Crystal	Space group	Case	Method	Computed bandgap energy [eV]	experiment
NiHf2AsP	P6_3/mmc	(10-10) face, 6.5 Å film	HSE06	0.00	-
ordered Sc0.8Ga0.2N	Immm	(001) face, 7.8 Å film	r2SCAN	0.65	-
nickel diselenide	P-3m1	two-dimensional crystal, 5 layers	rVV10	0.00	-
CaIrB	C2/m	(110) surface, 10.9 Å film	r²SCAN+SOC	0.00	-
Rh8Sn	I4/mmm	-	HSE06	0.00	-
SrMgLaIn	P4mm	(110) surface, 11.1 Å film	r2SCAN	0.00	-
sodium tetrahydroaluminate	I4_1/a	(101) face, 13.5 Å film	HSE06	5.54	-
InCu2Ca	Pmma	(001) face, 21.5 Å film	HISS	0.00	-
ZnRhSr	-	film, in (100) orientation,, about 9 Å thick (on the ordered crystal's own axes), with Cu for the outermost Rh	rMS-RPBEl	0.00	-
Y2MgGeO6	R-3	(11-20) face, 5.4 Å film	HISS	5.63	-
half-Heusler HfIrAs	F-43m	-	LDA	0.00	-
CuNi2Ti	Pmmn	(100) face, 8.3 Å film	r²SCAN+rVV10	0.00	-
Y4SiSe3	I4/mmm	(100) face, 8.6 Å film	PBEsol	0.00	-
MoRu3Al2	P4/mmm	(110) surface, 8.4 Å film	HSEsol	0.00	-
In3Se2S2	C2/m	(001) face, 6.6 Å film	r²SCAN+SOC	0.00	-
Au2InSb	P4/mmm	-	HSE06	0.00	-
ZnSbI	Cmcm	-	HSE06+D3	1.19	-
ordered Zr0.5Ti0.5Ag4	C2/m	-	r2SCAN	0.00	-
D019 trinickel aluminide	-	(0001) face, 8.1 Å film	HSE06	0.00	bulk Ni3Al (Cu3Au type, Pm-3m): band gap 0 eV (a metal, no gap)
PbSrBaF6	Imm2	-	AM05	4.98	-
Al4Ga3Ba2Si	P-4m2	-	PBEsol	0.00	-
In6Pt4Ba	I-42m	(001) face, 14.9 Å film	PBEsol	0.00	-
Ru3Nb2Ti	P4/mmm	(101) face, 11.6 Å film	PBEsol	0.00	-
Sn5Co2Lu2La2	Cm	-	HSEsol	0.00	-